First-principles data

PET-MAD-S 1.6 (machine-learned potential) predicts that Ga6NP2As3 (Cm) has an elastic Debye temperature of 379.6 K.
PBEsol predicts that luzonite-type InGa3P4 (P-43m) (remark: doubtful) has an elastic Debye temperature of 387.9 K.
PBE predicts that InGa2AlSb4 (Cm) (remark: doubtful) has an elastic Debye temperature of 229.2 K.
PBE predicts that In3Ga2PAs4 (Imm2) (remark: doubtful) has an elastic Debye temperature of 272.1 K.
PET-MAD-S 1.6+D3(BJ) (machine-learned potential) gives Al2InGa3Sb6 (Cm) an elastic Debye temperature of 239.7 K.
PBE+D3 gives MgCdO2 (P4/mmm) an elastic Debye temperature of 491.1 K.
PBEsol gives Ga2PAs (Pmn21) an elastic Debye temperature of 377.6 K.
MACE-MPA-0 (machine-learned potential) gives Cd2SeS (P4/mmm) an elastic Debye temperature of 255.1 K.